Simulation summary

TaCrN2 (P-6) by PBEsol → formation energy per atom -0.9 eV/atom
LaCo₂Ge(112̄0) surface (No. 166), 6.1 Å thick layer by r²SCAN → calculated energy band gap 0.0 eV